Calculated properties

We ran r²SCAN on Y3Ru2Al9 (Immm) and found that its ε_2^inter(3 eV) is 14 and its ε_2^inter(5 eV) is 10. We ran r²SCAN on AgSeF6 (P312, No. 149) and found that its color coordinate L* is 17, its CIELAB a* (+ red, − green) is 22, its yellowness (b*) is 1 and its C*_ab is 22. When Fr3CaMn2F9 (P-3m1, No. 164) is calculated with r²SCAN+U, the net spin moment is 0.00 μB per atom. We ran r²SCAN on FrTaN2 (Fd-3m, No. 227) and found that its CBM effective mass is 0.48 m_e. We ran r²SCAN+U shifted to the HSE06 gap on Mn3Ti3Sn2O16 (Cm, No. 8) and found that its 589 nm refractive index for polarization 3° off the c-axis is 2.19, its principal refractive index at 589 nm (axis close to the bc-plane normal) is 2.38 and its refractive index along the b axis at 589 nm is 2.40. When Zr3NiRu2 (P4/mmm, No. 123) is calculated with r²SCAN, the Zr-4d N(E_F) per eV per Zr atom is 0.38, the Ni-3d N(E_F) per eV per Ni atom is 0.37 and the Ru-4d N(E_F) per eV per Ru atom is 0.20. When Cs2LiGa3F12 (R-3m, No. 166) is calculated with r²SCAN, the magnitude of the Li quadrupole coupling constant is 0.0068 MHz, the highest Li NQR frequency is 0.0034 MHz, the EFG tensor eigenvalue V_zz for Ga is -9.32 ×10²¹ V/m², the asymmetry parameter of the electric field gradient at Ga is 0.03, the magnitude of the Ga quadrupole coupling constant is 38.6 MHz and the highest Ga NQR frequency is 19.3 MHz. When ordered Hg0.5Cd0.5S (P-4m2, No. 115) is calculated with r²SCAN+rVV10, the 11 component of the elastic stiffness tensor in Voigt notation is 88.0 GPa, the 12 component of the elastic stiffness tensor in Voigt notation is 42.5 GPa, the 13 component of the elastic stiffness tensor in Voigt notation is 57.3 GPa, the 33 component of the elastic stiffness tensor in Voigt notation is 71.7 GPa, the 44 component of the elastic stiffness tensor in Voigt notation is 21.7 GPa and the 66 component of the elastic stiffness tensor in Voigt notation is 7.7 GPa.